First-principles data

1. TiH(NH)* dissociation into TiH* and NH* on the N/Ti-terminated TiN(100) surface: rev-vdW-DF2 stretched Ti-N bond length in the TS geometry (bond breaking) 3.92 Å, transition-state imaginary-mode wavenumber with immobile slab atoms, sign dropped 41 cm⁻¹, q_ads(TS), net Bader charge -0.44 e, ΔE_ZPE‡ for the forward reaction -0.01 eV